At the PBEsol level, In on the Y site (In_Y) in yttrium tetraboride (P4/mbm) (1 in every 8 substituted) shows a near-Fermi-level density of states (DOS, window half-width ≈ 0.4 eV) of 0.137 states/eV per atom.

At the PBEsol level, the (110) surface plane of Ag5Ga4 (I4/mmm) (7.0 Å thick layer) shows a near-Fermi-level density of states (DOS, window half-width ≈ 0.2 eV) of 0.335 states/eV per atom.

At the HSE06 level, the (11-20) surface plane of CdZn3S4 (R3m) (5.8 Å thick layer) shows an average distance from each atom to its closest neighbor of 2.311 angstrom, a slab thickness between the outermost nuclei of 4.456 angstrom and a smallest interatomic separation of 2.251 angstrom.

According to N12, neutral In on the Ca site (In_Ca) in CaIn2TiO6 (R3) (40 atoms per supercell, pure elements as reference) (remark: doubtful: it includes the strain energy of another functional's geometry) has a defect formation enthalpy ΔH_f of 4.2 eV.